[TASK] nitrogen on the oxygen site near the interface of a-SiO₂ on a-InGaZnO₄, 3.0 Å deep in a-InGaZnO₄, measured from interface 1 (remark: one site in one model; a metastable level in HSE06; the glass itself may hold the carrier; includes a wider rearrangement of the stack; an unsure charge correction; its depth differs with its charge; the same calculation in HSE06 missed its lab check): +4/+3 CTL referenced to the VBM of amorphous InGaZnO₄ = 1.90 eV